Calculated properties

KBiCo₂O₆ (space group #162), no spin | r²SCAN | computed band gap: 1.67 eV
LaZrGe (space group #139) | r²SCAN+rVV10 | energy above competing phases: 34 meV/atom | states at Fermi level: 0.61 per eV per atom
rhombohedral SbI₃ | r²SCAN+D4 | net magnetic moment: 0.00 μB/atom
SrHgCdF₆ (space group #156) | r²SCAN | volume: 14.4 Å³/atom
WS2 with 15% WSe2, doped with 10^20.6 cm⁻³ Nb, grown at 900 °C with anion share 0.7 | VASP (PBEsol with hybrid band edges) (remark: in holes, at the solubility limit) | log10 of the doping limit per cm³: 19.89
BaPb(BO₃)₂ (space group #148) | r²SCAN | mean electron effective mass: 0.96 m_e
TiNbPd₈ (space group #25), (001) face | RPBE | adsorption energy of H by RPBE: -0.11 eV | adsorption energy of OH by RPBE: 0.74 eV | adsorption energy of H less that of OH by RPBE: -0.85 eV
Pd₂Sb (space group #36) | r²SCAN | computed band gap: 0.00 eV
YbRhGe (space group #62), (100) face | r²SCAN | surface energy: 1.48 J/m2
full-Heusler Co₂MnGe, (110) face | PET-MAD (on structures that it relaxed, not DFT) | barrier to splitting gaseous CH4 by a learned potential, which relaxed the structures: 0.16 eV | barrier to splitting adsorbed CH4 by a learned potential, which relaxed the structures: 0.40 eV
Sr₇Ni₅Ga₂O₂₀ (space group #5) | r²SCAN+U | computed least direct gap: 1.39 eV
LaMgSnF (space group #129) | r²SCAN | computed band gap: 0.25 eV
AlIn3As4 on AlGaAsSb at +0.7% strain, cation first | Our DFT code (PBE) (remark: positive if it keeps its carrier in the second material) | valence band offset: 0.352 eV | conduction band offset: -0.331 eV
NaYO₂ (space group #166) | r²SCAN | hole self-trapping energy: 0.56 eV | depth of the self-trapped hole's level: 1.60 eV
ZnBe₂S₃ (space group #44) | r²SCAN | bulk modulus: 90 GPa
BaAlO(BO₃) (space group #15) | r²SCAN | mean surface energy of the equilibrium shape: 0.49 J/m² | share of the equilibrium shape on its main form of face: 45 % | flatness of the equilibrium shape: 1.59 | sphericity of the equilibrium shape: 0.74 | formation energy of a 5 nm particle: -3.031 eV per atom